Formula & Space group & System & Theory & Result & lab value \\
\hline
CdPb$_4$SeTe$_4$ & R3m & - & rev-vdW-DF2 & formation energy from the elements -0.42 eV/atom & - \\
ordered Zr$_{0.75}$Ti$_{0.25}$O$_2$ & C222 & -2.25% biaxial (100) strain at constant perpendicular cell length & GLLB-SC & calculated bandgap 5.60 eV & - \\
Ga$_4$FeCa & Pmma & - & DFT-PBE & mean atomic volume 17.9 Å3/atom & - \\
GdPd2P2 & I4/mmm & - & WC & magnetic moment 1.38 μB per atom & - \\
VW$_2$HfO$_8$ & P-4m2 & constrained to the HfTi$_2$VO$_8$ lattice & DFT-r2SCAN & electronic density of states near the Fermi level (within about 0.4 eV) 0.378 states/eV per atom; spin polarisation near the Fermi level 20.95 %; maximum site-projected spin moment 1.960 μB & - \\
ordered Mg$_{0.5}$Cd$_{0.5}$Sn$_{0.5}$Ge$_{0.5}$O$_3$ & R3 & ε$_{biax}$ = -3% in the (0001) plane & DFT-r2SCAN & lattice parameter a 5.090 Å; c lattice constant 14.14 Å; density 6.657 g cm⁻³; mean distance to the closest neighbouring atom 1.942 Å; d$_{min}$(O–first shell) 1.867 Å; longest center-to-vertex distance in the O coordination polyhedron 2.015 Å & - \\
HfSiO$_4$ & Pmc2$_1$ & - & HSE06@PBE & calculated bandgap 6.39 eV & HfSiO4 (amorphous): band gap = 6.0 eV \\
HfSnTe4 & Imma & - & DFT-PBEsol & mean atomic volume 31.2 Å3/atom & - \\